DFT results

We ran r2SCAN+U on F7K2W (C2/c) and found that its DOS effective mass md* of the conduction band is 9.4 m0, its NC (300 K) is 7.2e+20 cm^-3, its energy distance to the next-lowest conduction band with the same spin orientation is 0.00 eV, its separation between Ec↑ and Ec↓ is 0.63 eV, its hole effective mass mh* is 48 m0 and its hole density-of-states effective mass is 13 m0.
We ran r²SCAN on RbK2RuO4 (I-4) and found that its DOS effective mass md* of the conduction band is 16 m0, its NC (300 K) is 1.5e+21 cm^-3, its energy distance to the next-lowest conduction band with the same spin orientation is 0.00 eV, its hole effective mass mh* is 18 m0, its hole density-of-states effective mass is 12 m0 and its Nv at room temperature is 1e+21 cm^-3.
We ran r²SCAN on CsF6KSi (P312) and found that its DOS effective mass md* of the conduction band is 0.63 m0, its NC (300 K) is 1.2e+19 cm^-3, its energy offset of the second conduction band from the first is 1.83 eV, its hole density-of-states effective mass is 27 m0, its Nv at room temperature is 3.5e+21 cm^-3 and its splitting of the top two valence bands is 0.00 eV.
We ran r²SCAN on O6PdTeY (P-31c) and found that its DOS effective mass md* of the conduction band is 14 m0, its NC (300 K) is 1.3e+21 cm^-3, its energy distance to the next-lowest conduction band with the same spin orientation is 0.25 eV, its hole effective mass mh* is 6.0 m0, its hole density-of-states effective mass is 6.1 m0 and its Nv at room temperature is 3.8e+20 cm^-3.